Computed values

AlSb [P4_2/mnm], (110) facet, 13.3 Å thick by r2SCAN+D3(BJ) → ionisation energy 5.16 eV [observed: AlSb (F-43m): ionisation energy 5.15 eV (single crystal, (110) face, photoelectric threshold)]
Mg2Zn8Se2Te3S5 [Pm] by DFT (LDA) → m_e* 0.13 m₀
Zr3NbPd2, thin (110)-oriented layer, thickness ≈ 10 Å, indexed as {110} in the underlying cubic cell, Cu substituted for the outermost Pd by DFT-PBEsol → mean distance to the closest neighbouring atom 2.714 Å, thickness t measured between outermost atomic centres 7.222 Å, nearest-neighbor distance between a substituted site and the rest of the film 2.704 Å
Ag4Cu [I4/mmm], neutral Ag-on-Cu antisite, 25-atom cell, Cu-rich by DFT-PBEsol → E_f -0.06 eV
MgZnRhO4 [Imma] by DFT-HSE06 → mean density of states in a window of roughly ±0.4 eV centred on E_F 0.003 states/eV per atom, maximum spin magnetic moment on a single atom 0.628 μ_B
PbCdI4 [C2/m] by HSE06+D3(BJ) → theoretical widest gap in the density of states around E_F 2.752 eV, theoretical HOMO-LUMO energy gap ΔE_HL 2.752 eV
SrMg4Zn [Pmma], neutral Sr-on-Mg antisite (next to 8 Mg, 2 Sr and 2 Zn), calculated in a cell of 24 atoms by HLE17 → mean density of states in a window of roughly ±0.4 eV centred on E_F 0.507 states/eV per atom
Sc4As3S [Cmmm], neutral As interstitial, relative to the pure elements, supercell of 32 atoms by DFT-HSE06 (remark: doubtful: it includes the strain energy of another functional's geometry) → E_f 3.73 eV
PbZrO3 [Pbam], P substituting for O (site 5 of 5), 1 in 24 by mBEEF → total spin magnetic moment of the cell 1.003 μ_B, maximum spin magnetic moment on a single atom 0.300 μ_B
CsK3H4S2Se2 [P1] by DFT-r2SCAN → m_e* 0.40 m₀
Mn2Fe3Pt2Ni3 [P4mm] by DFT-PBEsol (remark: not the ground state) → mean density of states in a window of roughly ±0.4 eV centred on E_F 1.074 states/eV per atom, spin polarization near the Fermi level -7.13 %, maximum spin magnetic moment on a single atom 2.731 μ_B
Sr3NiAg [C2/m] by MACE-MPA-0 (machine-learned potential) → lowest zone-center optical phonon frequency (negative if imaginary) 26.32 1/cm
Sr3CaF8 [I4/mmm], Ag substitutional on Ca, sublattice concentration 1/4 by DFT-HSE06 → theoretical widest gap in the density of states around E_F 5.748 eV, theoretical HOMO-LUMO energy gap ΔE_HL 1.933 eV, total spin magnetic moment of the cell 1 μ_B, maximum spin magnetic moment on a single atom 0.713 μ_B
Ti5Mo [P-1] by r2SCAN+SOC → mean density of states in a window of roughly ±0.4 eV centred on E_F 1.186 states/eV per atom
stannite-type Cu2CdGeTe4, Mg substitutional on Cd, sublattice concentration 1/4 by HSE12s (remark: doubtful) → theoretical widest gap in the density of states around E_F 0.745 eV
Sc4Au3Ge [R-3m], (10-10) facet, 5.5 Å thick by DFT-r2SCAN → mean distance to the closest neighbouring atom 2.727 Å, slab thickness d between the centres of the outermost atoms 4.678 Å, minimum atomic pair distance r_min 2.669 Å